Simulation summary

According to DFT (PBEsol), C at the N position (site 2 of 3) in HfZrTiN$_{3}$ in C2 (1 in 15) has a density of states within about 0.4 eV of the Fermi level of 0.374 states/eV per atom.

According to DFT (PBEsol), LaFeSi in P4/nmm (remark: doubtful) has a density of states within about 0.4 eV of the Fermi level of 0.824 states/eV per atom.